Calculated properties

* inverse trirutile Cr2WO6, neutral vacant Cr site (Va_Cr), supercell size: 36 atoms: r2SCAN-L (remark: not the ground state) net spin magnetic moment per cell 18 μB, maximum spin magnetic moment on a single atom 2.645 μB
* BaV2P4O14 [P-1], S substituting for O (site 5 of 7), 1 in 28: PBEsol net spin magnetic moment per cell 8 μB, maximum spin magnetic moment on a single atom 1.659 μB
* SrY2F8 [P4/mmm], neutral native Y interstitial (Y_i), supercell size: 33 atoms: r2SCAN net spin magnetic moment per cell 1 μB, maximum spin magnetic moment on a single atom 0.146 μB
* AgZn3InS5 [P1], Bi substitutional on S (Bi_S) (site 2 of 10), on 1 of 20 sublattice sites: vdW-DF2 net spin magnetic moment per cell 1 μB, maximum spin magnetic moment on a single atom 0.287 μB
* antiferrodistortive STO, Au substitutional on Ti (Au_Ti), on 1 of 8 sublattice sites: GAM (remark: doubtful) net spin magnetic moment per cell 0.112 μB, maximum spin magnetic moment on a single atom 0.041 μB
* SnSi6 [C2/m], neutral vacant Si site (Va_Si) (site 4 of 6), supercell size: 42 atoms: HISS (remark: doubtful) net spin magnetic moment per cell 0.000 μB
* CaIrO3-type sodium zinc fluoride, neutral vacant Na site (Va_Na), supercell size: 30 atoms: r2SCAN+rVV10 (remark: doubtful) net spin magnetic moment per cell 0.333 μB, maximum spin magnetic moment on a single atom 0.055 μB
* MgCu2V2O8 [C2/m], Hf substitutional on vanadium (Hf_V), on 1 of 4 sublattice sites: HSE06 (remark: not the ground state) net spin magnetic moment per cell 3 μB, maximum spin magnetic moment on a single atom 0.721 μB
* MgMn2P2O8F2 [P-1], neutral Mn vacancy (site 1 of 2), 30-atom cell: PBEsol net spin magnetic moment per cell 3 μB, maximum spin magnetic moment on a single atom 2.480 μB
* Mg3Nb6O11 [P-3m1], Ti substituting for Nb, 1 in 12: HSE06 (remark: doubtful) net spin magnetic moment per cell 0.500 μB, maximum spin magnetic moment on a single atom 0.167 μB
* Cd2SnGeP4 [I-4], Bi substitutional on Sn (Bi_Sn), on 1 of 4 sublattice sites: PBEsol+D3 (remark: doubtful) net spin magnetic moment per cell 0.086 μB, maximum spin magnetic moment on a single atom 0.013 μB
* pseudobrookite-type magnesium dititanate, Co substitutional on Ti (Co_Ti), on 1 of 12 sublattice sites: r2SCAN (remark: doubtful) net spin magnetic moment per cell 5 μB, maximum spin magnetic moment on a single atom 3.155 μB